compound & symmetry & case & theory & result \\
\hline
ZrTiVMn3 & R3m & - & r2SCAN & mean atomic volume 15.7 Å³/atom \\
ScNiPt$_{2}$ & P4/mmm, no. 123 & double counting: fixed, kelvin: 600 & PBEsol+DMFT at 600 K with a fixed double counting & magnetic-ion character at the poorer band edge in DMFT, set to 0 if gapless or if a wide band determines the gap 0.00 % \\